crystal  system  functional  remark  core-level Zn 2p3/2 binding-energy shift (relative to the substrate's own line) [eV]  initial-state part of the Zn 2p3/2 shift (relative to the substrate's own line) [eV]  final-state (screening) part of the Zn 2p3/2 shift (relative to the substrate's own line) [eV]
pristine (10-10)-oriented slab of wurtzite-phase ZnO  surface Zn atom (bonded to 3 O, and to Cl of the adsorbate; 0.1 Å below the adsorbate-free surface's top heavy atom) beside the adsorbed product of the step Si2Cl6 → SiCl3* + SiCl3* (SiCl3 = trichlorosilyl), adsorbate coverage of 0.75 per nm²  r2SCAN ΔSCF on r2SCAN+rVV10 geometries  its lab check passed, but had no case like this; the product may have lower forms  0.28  0.25  0.03